Q: What does ωB97M-V/SMD//B3LYP-D4 give for the second saddle point on the path by which Cl⁻ cleaves the Mo–O bond of the MoO3 model compound MoO2(OH)-OMoO2OH in water (3 further explicit waters, etchant at 1 mol/L, a path on which the metal first binds the new group; at this point: Mo-O breaks) (remark: the vibrations don't confirm a saddle)?
A: The WBI(Mo–O_leaving) is 0.04, the IAO-derived charge of the molybdenum center is 1.75 e and the IAO-derived partial atomic charge on the O being displaced is -0.74 e.